First-principles data

| formula | symmetry | case | functional | remark | result |
|---|---|---|---|---|---|
| anatase TiO<sub>2</sub> | I4<sub>1</sub>/amd, no. 141 | Y atom occupying a Ti lattice site, defect charge of -1 | r2SCAN | such values missed their lab check, which had only other elements | initial-state Ti 2p core-level binding-energy shift relative to the perfect crystal, averaged over 4 atoms 3.1 Å from the defect center -0.24 eV; initial-state Ti 2p core-level binding-energy shift relative to the perfect crystal, averaged over 4 atoms 3.8 Å from the defect center -0.21 eV |
| gas-phase reaction W(CO)5(thf) → W(CO)5 + THF | - | thf: tetrahydrofuran | r²SCAN-D4//PBE0-D3(BJ) | this method missed its lab check | bond dissociation enthalpy, ΔH_298 121.0 kJ mol⁻¹ |